{"compound": "CdMgS2", "space_group": "C2/m, no. 12", "method": "DFT-r2SCAN", "conduction-band effective mass at 2° from the normal to the (001) plane [m₀]": 0.24, "conduction-band effective mass along b [m₀]": 0.32, "electron m* at 2° relative to the a axis [m₀]": 0.46}
{"compound": "Ca3TeO6", "space_group": "R-3, no. 148", "method": "DFT-r2SCAN", "electron effective mass in the ab plane [m₀]": 0.55, "effective electron mass in the c direction [m₀]": 0.83}
{"compound": "NaCaAlF6", "space_group": "P321", "method": "DFT-r2SCAN", "electron effective mass in the ab plane [m₀]": 0.58, "effective electron mass in the c direction [m₀]": 0.59}
{"compound": "CrSrCs2Cl6", "space_group": "I4/mmm, no. 139", "method": "r2SCAN+U+rVV10", "electron effective mass in the ab plane [m₀]": 1.3}
{"compound": "Li2MnAsO7C", "space_group": "P2_1/m, no. 11", "method": "r2SCAN+U", "conduction-band effective mass along b [m₀]": 0.52, "me* along [10−1] [m₀]": 24}
{"compound": "krautite (MnHAsO4·H2O)", "method": "r2SCAN+U+rVV10", "effective mass of electrons at an angle of 8° to the normal of the (100) plane [m₀]": 0.44, "electron effective mass along a direction 8° from [001] [m₀]": 0.49, "conduction-band effective mass along b [m₀]": 0.51}
{"compound": "Sr3Tl2Br8", "space_group": "C2/m, no. 12", "method": "r2SCAN+rVV10", "conduction-band effective mass along b [m₀]": 0.43, "conduction-band effective mass at 10° from the normal to the (001) plane [m₀]": 0.48, "electron m* at 10° relative to the a axis [m₀]": 0.88}
{"compound": "GaCuCsF6", "space_group": "Imma, no. 74", "method": "DFT-r2SCAN", "electron effective mass along the a axis [m₀]": 4.8, "conduction-band effective mass along b [m₀]": 38, "effective electron mass in the c direction [m₀]": 45}
{"compound": "Ba2LiAsO", "space_group": "P2_1/m, no. 11", "method": "r2SCAN+rVV10", "conduction-band effective mass along b [m₀]": 0.28, "electron effective mass along a direction 3° from [001] [m₀]": 0.55, "effective mass of electrons at an angle of 3° to the normal of the (100) plane [m₀]": 3.1}
{"compound": "C18H11N3O2", "space_group": "P1, no. 1", "method": "r2SCAN+rVV10", "electron effective mass me* at 25° to [1−10] [m₀]": 1.2, "electron effective mass me* at 6° to [110] [m₀]": 4.0}
{"compound": "GaCuSrF6", "space_group": "C2, no. 5", "method": "DFT-r2SCAN", "effective mass of electrons at an angle of 18° to the normal of the (100) plane [m₀]": 0.56, "conduction-band effective mass along b [m₀]": 0.67, "electron effective mass along a direction 18° from [001] [m₀]": 0.72}
{"compound": "V4CaNa2O12", "space_group": "P4/nbm, no. 125", "method": "DFT-r2SCAN", "electron effective mass in the ab plane [m₀]": 29}
{"compound": "BaAsO2Cl", "space_group": "Cmcm, no. 63", "method": "DFT-r2SCAN", "effective electron mass in the c direction [m₀]": 0.46, "electron effective mass along the a axis [m₀]": 1.5, "conduction-band effective mass along b [m₀]": 7.2}
{"compound": "C8H2Br4S2", "space_group": "C2/c", "method": "r2SCAN+rVV10", "effective electron mass in the c direction [m₀]": 0.60, "conduction-band effective mass along b [m₀]": 7.7, "conduction-band effective mass along the bc-plane normal [m₀]": 48}
{"compound": "K2Fr2OI2", "space_group": "I4/mmm, no. 139", "method": "r2SCAN+rVV10", "electron effective mass in the ab plane [m₀]": 0.32, "effective electron mass in the c direction [m₀]": 0.34}
{"compound": "FeAg2RbF8", "space_group": "P-1, no. 2", "method": "r2SCAN+U", "me* along [1−10] [m₀]": 1.1, "me* along [110] [m₀]": 24}
{"compound": "Ti2KCl7", "space_group": "P2_1/m, no. 11", "method": "r2SCAN+U+rVV10", "effective electron mass in the c direction [m₀]": 4.7}
{"compound": "Pb2SCl2", "space_group": "P-3m1, no. 164", "method": "r2SCAN+rVV10", "electron effective mass in the ab plane [m₀]": 0.29, "effective electron mass in the c direction [m₀]": 28}
{"compound": "HgNa2S2", "space_group": "Pbca, no. 61", "method": "DFT-r2SCAN", "effective electron mass in the c direction [m₀]": 0.47, "electron effective mass along the a axis [m₀]": 0.77, "conduction-band effective mass along b [m₀]": 1.3}
{"compound": "SrMnS2", "space_group": "P21/c", "method": "DFT-r2SCAN", "electron effective mass along a direction 10° from [001] [m₀]": 0.64, "effective mass of electrons at an angle of 10° to the normal of the (100) plane [m₀]": 1.3, "conduction-band effective mass along b [m₀]": 1.6}
{"compound": "InO", "space_group": "I4/mmm, no. 139", "method": "DFT-r2SCAN", "electron effective mass in the ab plane [m₀]": 0.27, "effective electron mass in the c direction [m₀]": 0.087}
{"compound": "TaScCa2N4", "space_group": "P2/m, no. 10", "method": "DFT-r2SCAN", "conduction-band effective mass along b [m₀]": 0.19, "me* along [101] [m₀]": 0.25, "electron effective mass me* at 3° to [10−1] [m₀]": 1.6}
{"compound": "NH4C2HO4", "space_group": "P2_1/c, no. 14", "method": "r2SCAN+rVV10", "electron effective mass me* at 3° to [101] [m₀]": 1.4, "electron m* at 23° relative to the a axis [m₀]": 3.2, "conduction-band effective mass along b [m₀]": 8.0}
{"compound": "Tb2O2S", "space_group": "P-3m1", "method": "DFT-r2SCAN", "electron effective mass in the ab plane [m₀]": 0.60, "effective electron mass in the c direction [m₀]": 0.82}